Simulation summary

HSE06 gives orthorhombic Sr2Mn2BiAs3 (strontium manganese bismuth arsenide) in Imm2 a volume per atom of 25.4 Å³/atom. r2SCAN+D4 predicts that triclinic (SCl2)(PSCl3) in P1 has a magnetic moment of 0.00 μB per atom. GGA-PBE predicts that orthorhombic La3V4O12 (lanthanum vanadium oxide) in Pmmm has a magnetic moment of 0.00 μB per atom. r2SCAN+rVV10 gives monoclinic K2TlLa3Se6 (potassium thallium lanthanum selenide) in C2/m a formation energy from the elements of -1.95 eV/atom.